Calculated properties

HSE06-D3(BJ)//r2SCAN+rVV10 with a ωB97M-V cluster correction gives the etch step (*O)2(*S)SiF + HF(g) → (*O)2SiF2 + *SH (HF breaking the Si-S back bond; S in place of one of the site's O neighbours) on (101) surface of α-cristobalite SiO$_{2}$ with a single-silanol density of 4.9 nm⁻² (periodic slab with a lateral area of 1.63 nm²) (remark: not checked against measurements) an adsorption energy before reaction (negative if bound) of -0.70 eV and a reaction energy (from the separated reactants to the product) of -0.12 eV.

r2SCAN+rVV10 predicts that the etch step H2O2(g) → H2O (near the surface, with no covalent bond to it) + O (on the site's own Si and its neighbour Si), with the surface's Si-Si parted (the first reaction of H2O2 near the Si-H end group's bond of (*Si)2(*SiH)SiH) on silicon (100)-(2×1) with a single hydrogen on each dimer atom (lateral cell area of 1.18 nm²) (remark: not checked against measurements) has an adsorption energy before reaction (negative if bound) of -0.30 eV and a reaction energy (from the separated reactants to the product) of -5.41 eV.

HSE06-D3(BJ)//r2SCAN+rVV10 gives the reaction SiH3(g) + H* → SiH4(g) (abstraction by a radical) at a surface Ge atom next to Ge on (2×1) phase of H-covered Si(001) (2.36 nm² slab cell) (remark: not checked against measurements) an adsorption energy before reaction (negative if bound) of -0.34 eV, a reaction energy (from the separated reactants to the separated products) of -0.81 eV, a reaction energy (from the separated reactants to the adsorbed products, before desorption) of -1.14 eV and a desorption energy of the gaseous product of 0.33 eV.